r²SCAN run on hexagonal YGaAl (space group #187) finished: r2SCAN square-wire resistivity ρ (w = 8 nm, T = 300 K) = 32.2 uOhm cm
r²SCAN run on YInSn2 (space group P4/mmm) finished: r2SCAN square-wire resistivity ρ (w = 8 nm, T = 300 K) = 29.6 uOhm cm
r²SCAN run on B2 YZn (space group Pm-3m) finished: r2SCAN square-wire resistivity ρ (w = 8 nm, T = 300 K) = 52.1 uOhm cm
r²SCAN run on orthorhombic NbVB2 (space group #38) finished: r2SCAN square-wire resistivity ρ (w = 8 nm, T = 300 K) = 24.9 uOhm cm
r²SCAN run on YCoBN (space group P4/nmm) finished: r2SCAN square-wire resistivity ρ (w = 8 nm, T = 300 K) = 52.4 uOhm cm
r²SCAN run on tetragonal Ti2TcRu (space group #123) finished: r2SCAN square-wire resistivity ρ (w = 8 nm, T = 300 K) = 21.9 uOhm cm
r²SCAN run on tetragonal Hf2SiAsTe2 (space group #115) finished: r2SCAN square-wire resistivity ρ (w = 8 nm, T = 300 K) = 25.2 uOhm cm
r²SCAN run on RhAgH2 (space group R-3m) finished: r2SCAN square-wire resistivity ρ (w = 8 nm, T = 300 K) = 16.9 uOhm cm
r²SCAN run on hexagonal LiZn2Al (space group #187) finished: r2SCAN square-wire resistivity ρ (w = 8 nm, T = 300 K) = 17.3 uOhm cm
r²SCAN run on hexagonal AcNi4Ge (space group #187) finished: r2SCAN square-wire resistivity ρ (w = 8 nm, T = 300 K) = 22.5 uOhm cm
r²SCAN run on hexagonal TiV4B4P3 (space group #187) finished: r2SCAN square-wire resistivity ρ (w = 8 nm, T = 300 K) = 36.7 uOhm cm
r²SCAN run on LaIrSi3 (space group I4mm) finished: r2SCAN square-wire resistivity ρ (w = 8 nm, T = 300 K) = 44.8 uOhm cm
r²SCAN run on tetragonal Th2Au (space group #140) finished: r2SCAN square-wire resistivity ρ (w = 8 nm, T = 300 K) = 60.8 uOhm cm
r²SCAN run on tetragonal Zr2PdSb3 (space group #115) finished: r2SCAN square-wire resistivity ρ (w = 8 nm, T = 300 K) = 48.7 uOhm cm
r²SCAN run on tetragonal ThPd2Be2 (space group #139) finished: r2SCAN square-wire resistivity ρ (w = 8 nm, T = 300 K) = 33.5 uOhm cm
r²SCAN run on hexagonal NaCa3N (space group #194) finished: r2SCAN square-wire resistivity ρ (w = 8 nm, T = 300 K) = 21.2 uOhm cm
r²SCAN run on orthorhombic Ca2Pd3 (space group #71) finished: r2SCAN square-wire resistivity ρ (w = 8 nm, T = 300 K) = 27.1 uOhm cm
r²SCAN run on Mg2Rh4TlSn (space group P4/mmm) finished: r2SCAN square-wire resistivity ρ (w = 8 nm, T = 300 K) = 34.7 uOhm cm
r²SCAN run on cubic Li2AuIn (space group #216) finished: r2SCAN square-wire resistivity ρ (w = 8 nm, T = 300 K) = 21.2 uOhm cm
r²SCAN run on YbGa3 (space group P63/mmc) finished: r2SCAN square-wire resistivity ρ (w = 8 nm, T = 300 K) = 22.5 uOhm cm
r²SCAN run on tetragonal NaCu2P2 (space group #139) finished: r2SCAN square-wire resistivity ρ (w = 8 nm, T = 300 K) = 25.9 uOhm cm
r²SCAN run on tetragonal BaPdSn3 (space group #107) finished: r2SCAN square-wire resistivity ρ (w = 8 nm, T = 300 K) = 37.2 uOhm cm
r²SCAN run on CsCl-type TiTc finished: r2SCAN square-wire resistivity ρ (w = 8 nm, T = 300 K) = 15.4 uOhm cm
r²SCAN run on trigonal ScBe4P4 (space group #164) finished: r2SCAN square-wire resistivity ρ (w = 8 nm, T = 300 K) = 57.6 uOhm cm
r²SCAN run on cubic LiMgNiSb (space group #216) finished: r2SCAN square-wire resistivity ρ (w = 8 nm, T = 300 K) = 100.4 uOhm cm
r²SCAN run on Ti2PbC MAX phase finished: r2SCAN square-wire resistivity ρ (w = 8 nm, T = 300 K) = 23.3 uOhm cm
r²SCAN run on orthorhombic ReO3 (space group #63) finished: r2SCAN square-wire resistivity ρ (w = 8 nm, T = 300 K) = 11.3 uOhm cm
r²SCAN run on Li2NiSi (space group F-43m) finished: r2SCAN square-wire resistivity ρ (w = 8 nm, T = 300 K) = 16.9 uOhm cm
r²SCAN run on tetragonal LiAg2 (space group #139) finished: r2SCAN square-wire resistivity ρ (w = 8 nm, T = 300 K) = 12.6 uOhm cm
r²SCAN run on CsCl-type LuHg (space group #221) finished: r2SCAN square-wire resistivity ρ (w = 8 nm, T = 300 K) = 28.4 uOhm cm
r²SCAN run on cubic Ti2FeOs (space group #225) finished: r2SCAN square-wire resistivity ρ (w = 8 nm, T = 300 K) = 31.4 uOhm cm
r²SCAN run on monoclinic YCuP2 (space group #11) finished: r2SCAN square-wire resistivity ρ (w = 8 nm, T = 300 K) = 40.9 uOhm cm